[DFT-r2SCAN] V5Ge3 (I4/mcm), (411) surface: WF = 4.27 eV